Calculated properties

Ag at the (10-11)[1-210] symmetric tilt grain boundary of hcp Ru, 0.66 nm² per solute atom by r2SCAN meta-GGA (remark: not checked against measurements) -> solute segregation energy at the fracture surface, lowest-energy site of both surfaces, relative to a substitutional site in bulk Ru (negative means attraction to the surface) -2.15 eV